Simulation summary

When HfTe₄ [No. 124] is calculated with r2SCAN+rVV10, the net spin moment is 0.0 μB per atom. When alpha-BaO₈P₂Ti is calculated with DFT-r2SCAN, the net spin moment is 0.0 μB per atom. We ran DFT-r2SCAN on Ge2ON2 [Cmc21] and found that its net spin moment is 0.0 μB per atom. We ran DFT-r2SCAN on NaP₅ [No. 62] and found that its net spin moment is 0.0 μB per atom. When CdZn7Se8 [F-43m] is calculated with DFT-HSE06, the net spin moment is 0.0 μB per atom. We ran r2SCAN+rVV10 on Rb2Te2 [Pbam] and found that its net spin moment is 0.0 μB per atom. When β-NOTa is calculated with r2SCAN+rVV10, the net spin moment is 0.0 μB per atom. When Zr6ON2 [P42/mnm] is calculated with DFT-r2SCAN, the net spin moment is 0.0 μB per atom.